Q: What does PBEsol+DMFT give for orthorhombic AgCu6Ni (No. 25)?
A: The largest lasting moment of a d shell in the paramagnet is 0.176 μB, the largest instantaneous moment of a d shell is 0.981 μB and the mass enhancement of the quasiparticles is 1.311.

Task: estimate the HSE06 result for cubic BiO6RaSbSr (No. 216).
Answer: density 7.853 g/cm³, mean distance to the nearest neighbour 2.227 Å, lattice constant a 8.555 Å and mean distance from the Ra site to its 12 nearest neighbours 3.029 Å

Q: What does PBEsol give for orthorhombic NiPt2Si3Zr3 (No. 44) (lattice parameters set to Ti3Pt2NiSi3 values)?
A: The hole mass (harmonic mean over directions) is 1.225 m_e.

Q: What does HSE06 give for PbHfSiO5 (C2/c)?
A: The mean distance from the Pb site to its 5 nearest neighbours is 2.575 Å.